PET-OMat-S (machine-learned potential) predicts that Ba2FeH6 (Fm-3m) has a ΔEf of -0.5 eV per atom.

HSE predicts that Hf₂NbIn (Cmcm) has a ΔEf of -0.1 eV per atom.

PBEsol+D3(BJ) predicts that SnSeS (P3m1) (remark: doubtful: it includes the strain energy of another functional's geometry) has a ΔEf of -0.5 eV per atom.

DFT-LDA predicts that wurtzite cadmium(II) sulfide has a ΔEf of -0.8 eV per atom. Experimentally, it has a formation enthalpy of -144 kJ/mol (298 K).

GGA-PBEsol predicts that TiNbBi (P4/nmm) has a ΔEf of -0.1 eV per atom.

r²SCAN gives Co₂Cu₅Ni₅ (C2/m) a ΔEf of 0.1 eV per atom.

HSE gives ordered Sr₀.₅Ca₀.₅Te₂ (P4/nbm) a ΔEf of -1.2 eV per atom.

r²SCAN predicts that Pb₂SnS₃ (Pmmn) has a ΔEf of -0.6 eV per atom.

AM05 gives Cd₆S₂SeTe₃ (Cm) a ΔEf of -0.4 eV per atom.

PBEsol+D3 predicts that C₁₄H₄Cl₆N₄ (P-1) has a ΔEf of 0.0 eV per atom.

MS-B86bl predicts that Sr₆In₂O (Fm-3m) (remark: doubtful: it includes the strain energy of another functional's geometry) has a ΔEf of -0.7 eV per atom.

DFT-LDA gives Bi₂SbTe₃ (P-3m1) (remark: doubtful: it includes the strain energy of another functional's geometry) a ΔEf of -0.2 eV per atom.

r²SCAN predicts that TaBe2 (Fd-3m) (remark: doubtful: it includes the strain energy of another functional's geometry) has a ΔEf of -0.2 eV per atom.

HSE gives AgCu₃S₂ (R-3m) (remark: doubtful: it includes the strain energy of another functional's geometry) a ΔEf of -0.1 eV per atom.

r2SCAN+D3(BJ)-ATM gives C2H6IP (Pbca) a ΔEf of -0.2 eV per atom.

r²SCAN gives a 2D form of GeBiGaTe₄ a ΔEf of -0.1 eV per atom.

HSE predicts that ordered Mg₀.₂Hg₀.₄Zn₀.₄Te (C222₁) has a ΔEf of -0.6 eV per atom.

r²SCAN gives UPd₄Al (F-43m) (remark: doubtful: a missing or small moment may come from starting with too little spin, or none) a ΔEf of -0.3 eV per atom.

GGA-PBEsol predicts that Y₅Se₇ (C2/m) has a ΔEf of -1.9 eV per atom.

HSE gives Fe₃Ir₂PdNi₆ (Pmm2) (remark: doubtful) a ΔEf of -0.2 eV per atom.

TPSS gives RbLiCrO₄ (P6₃) a ΔEf of -2.0 eV per atom.

MACE-MPA-0 (machine-learned potential) gives Mg3Pb5S8 (R3m) a ΔEf of -0.7 eV per atom.

r²SCAN gives Mn3FeCo4 (P4/mmm) a ΔEf of -0.2 eV per atom.

r2SCAN+rVV10 gives ordered InTe₀.₅Se₀.₅ (P3m1) a ΔEf of -0.5 eV per atom.